{"formula": "α-cristobalite SiO2(101) with 4.9 single silanols per nm²", "case": "band of the Ru-C stretch of CH2 bonded to C and Ru (mixed with the skeletal bend at C bonded to three C and Ru; 2 modes per cell) at the reacting site after the step O-H* + Ru(EtCp)(dmpd) → O-Ru(dmpd)* + EtCpH (dmpd = 2,4-dimethylpentadienyl), 1.6 nm² cell", "xc": "r²SCAN+rVV10", "remark": "not checked against measurements; the product may have lower forms", "out-of-plane IR intensity per cell [km/mol]": 0.7}